Simulation summary

With RPBE, we obtain for Co9Ge2Si(123) in Immm (slab: large) an adsorption energy of O by RPBE of 0.07 eV.
With RPBE, we obtain for Pd2Cu10AgAu11(001) in P4/mmm (slab: large) an adsorption energy of O by RPBE of 2.73 eV, an adsorption energy of OOH by RPBE of 4.28 eV and an adsorption energy of O less that of OOH by RPBE of -1.55 eV.
With RPBE, we obtain for Au4Hg2Cd3(110) in I4/mmm (remark: relaxed again to a volume 9% larger than its try's) an adsorption energy of O by RPBE of 2.03 eV, an adsorption energy of OOH by RPBE of 3.86 eV and an adsorption energy of O less that of OOH by RPBE of -1.83 eV.
Calculations on the (001) surface of FePd in P2/m (slab: large) with RPBE yield an adsorption energy of O by RPBE of 0.81 eV.